DFT results

[r²SCAN] WFeRhPt (I-4m2): formation energy from the elements = -0.24 eV/atom
[r²SCAN] Y3Rh8Zn (R3m): Im ε_inter at ħω = 0.5 eV = 95, Im ε_inter at ħω = 0.75 eV = 71, Im ε_inter at ħω = 1 eV = 61, Im ε_inter at ħω = 1.25 eV = 46, Im ε_inter at ħω = 1.5 eV = 40, Im ε_inter at ħω = 2 eV = 28
[r2SCAN with spin–orbit coupling] Rb2SrCd2Te4 (C2/m): Eg (r2SCAN+SOC) = 1.66 eV
[r²SCAN] Ta4Co4Si7 (I4/mmm): DOS at the Fermi level (SOC included) = 0.44 per eV per atom, E_coh (SOC) = 5.99 eV/atom